First-principles data

1. C12H24Cl2N4NiO18Sr2 in P-1, No. 2: r²SCAN+U+rVV10 in-plane electron effective mass 25 m₀, n-type DOS effective mass 9.2 m₀, effective density of states at the conduction band edge at 300 K 7e+20 per cm³, E(next same-spin CB) − E(lowest CB) 0.02 eV, opposite-spin CB edge relative to the overall CB minimum 0.02 eV, effective hole mass 15 m₀
2. Bi3PS3 in P21/m, No. 11: r²SCAN+rVV10 in-plane electron effective mass 0.21 m₀, n-type DOS effective mass 0.51 m₀, effective density of states at the conduction band edge at 300 K 9.2e+18 per cm³, energy separation between the two lowest conduction bands 0.16 eV, effective hole mass 0.20 m₀, hole eff. mass (in-plane) 0.14 m₀